* Cs4Na2Li2TeSe3 (space group Fmm2), at 3 GPa: r²SCAN volume 29.6 Å3/atom